Compound, Symmetry, System, Theory, Remark, Result
HfZrTa2Si2, #107, "(100) surface plane, 5.7 Å thin film", BEEF-vdW, -, "near-Fermi-level density of states (DOS, window half-width ≈ 0.2 eV) 1.138 states/eV per atom"
Ti2ZrMoC4, R3m, "(11-20) surface, 7.8 Å film", DFT (PBEsol), -, "near-Fermi-level density of states (DOS, window half-width ≈ 0.2 eV) 0.379 states/eV per atom"
nickel disilicide (NiSi2), -, "thin (311)-oriented layer, with a thickness of about 15 Å", r2SCAN meta-GGA, -, "near-Fermi-level density of states (DOS, window half-width ≈ 0.2 eV) 0.191 states/eV per atom"
Sr3YZn4, #123, "(110) surface plane, 7.9 Å thin film", DFT (PBEsol), doubtful, "near-Fermi-level density of states (DOS, window half-width ≈ 0.2 eV) 1.022 states/eV per atom"
ScGeTe, #129, "(100) surface plane, 17.2 Å thin film", r2SCAN meta-GGA, -, "near-Fermi-level density of states (DOS, window half-width ≈ 0.2 eV) 0.451 states/eV per atom"
ScZrAl, I4mm, "(110) surface, 11.1 Å film", MVS, -, "near-Fermi-level density of states (DOS, window half-width ≈ 0.2 eV) 0.857 states/eV per atom"
TiMoN, P4/nmm, "(100) surface, 4.6 Å film", DFT (PBEsol), -, "near-Fermi-level density of states (DOS, window half-width ≈ 0.2 eV) 0.953 states/eV per atom"
PtPd3, I4/mmm, "(100) surface, 3.9 Å film", r2SCAN meta-GGA, -, "near-Fermi-level density of states (DOS, window half-width ≈ 0.2 eV) 1.882 states/eV per atom"
Ti2NiAu, #99, "(110) surface plane, 4.5 Å thin film", HSE06 hybrid DFT, -, "near-Fermi-level density of states (DOS, window half-width ≈ 0.2 eV) 0.439 states/eV per atom"
PdSnSe2, #166, "(11-20) surface plane, 3.9 Å thin film", HSE06 hybrid DFT, -, "near-Fermi-level density of states (DOS, window half-width ≈ 0.2 eV) 0.264 states/eV per atom"
In2VO5, Cmcm, "(001) surface, 5.1 Å film", DFT (PBEsol), -, "near-Fermi-level density of states (DOS, window half-width ≈ 0.2 eV) 0.361 states/eV per atom; spin polarization near the Fermi level 61.44 %; largest atomic spin magnetic moment 0.370 μ_B"
Ba2Sr8Mg, C2/m, "(100) surface, 8.3 Å film", r2SCAN meta-GGA, -, "near-Fermi-level density of states (DOS, window half-width ≈ 0.2 eV) 1.418 states/eV per atom"
ZrCoSi, P4/nmm, "(100) surface, 13.0 Å film", r²SCAN+rVV10, -, "near-Fermi-level density of states (DOS, window half-width ≈ 0.2 eV) 0.643 states/eV per atom"
ordered Ta0.8Nb0.2Mo, #123, -, DFT (PBEsol), -, "near-Fermi-level density of states (DOS, window half-width ≈ 0.2 eV) 0.659 states/eV per atom"
NiSn4, P4/nbm, "(100) surface, 12.5 Å film", r2SCAN meta-GGA, -, "near-Fermi-level density of states (DOS, window half-width ≈ 0.2 eV) 0.462 states/eV per atom"
NiBi3, #62, "(010) surface plane, 10.2 Å thin film", DFT-LDA, -, "near-Fermi-level density of states (DOS, window half-width ≈ 0.2 eV) 0.382 states/eV per atom"